1. interstitial O near the interface of amorphous Al2O3 on amorphous InGa3Zn2O8, 0.8 Å into the amorphous InGa3Zn2O8 from interface 1, bonded to 1 O + 1 Zn at charge +1, bonded to 1 Al + 1 Ga + 1 Zn at charge -2: HISS (remark: one site in one model; a metastable level in HSE06; includes a wider rearrangement of the stack; the defect moves or rebonds away from this site; not converged with the cell's size; its depth differs with its charge; the same calculation in HSE06 missed its lab check) -1/-2 CTL referenced to the VBM of amorphous InGa₃Zn₂O₈ 2.08 eV
2. N_O point defect close to the interface of amorphous HfO₂ on amorphous InGa₃Zn₂O₈, 0.6 Å into the amorphous InGa3Zn2O8 from interface 1, at a site bonded to 1 Ga + 1 Hf + 1 Zn: TASK (remark: one site in one model; includes a wider rearrangement of the stack; not converged with the cell's size; the same calculation in HSE06 missed its lab check) +3/+2 CTL referenced to the VBM of amorphous InGa₃Zn₂O₈ 1.68 eV